Simulation summary

Calculations on Be on Si's site in alpha-quartz SiO2 (space group P3221) (net spin 0 μB at charge 0 and 1 μB at charge -1) with r²SCAN (remark: the spin is unsure; a lower electronic state was found; one vibration describes it poorly; such values missed their lab check) yield a dimensionless Huang–Rhys coupling constant S for the defect relaxing in charge state 0 from its charge -1 geometry of 14, a 1D effective phonon energy ħΩ, charge 0, 0/-1 CCD of 36 meV, a dimensionless Huang–Rhys coupling constant S for the defect relaxing in charge state -1 from its charge 0 geometry of 210 and a 1D effective phonon energy ħΩ, charge -1, 0/-1 CCD of 21 meV.
Calculations on a hydrogen–fluorine defect pair (H_i–F_O) in monoclinic hafnium dioxide (space group P21/c) (on O bonded to 3 Hf at 2.08 Å on average, magnetization 1 μB per cell at charge +1 and 0 μB per cell at charge 0, not the lowest-energy form at charge +1) with HISS (remark: one charge is never the lowest (negative U); one vibration describes it poorly; such values missed their lab check) yield a dimensionless Huang–Rhys coupling constant S for the defect relaxing in charge state +1 from its charge 0 geometry of 52, a 1D effective phonon energy ħΩ, charge +1, +1/0 CCD of 33 meV, a dimensionless Huang–Rhys coupling constant S for the defect relaxing in charge state 0 from its charge +1 geometry of 49, a 1D effective phonon energy ħΩ, charge 0, +1/0 CCD of 47 meV and a spectral width of the emission at T = 0 K (e⁻ capture, initial q = +1) of 0.67 eV.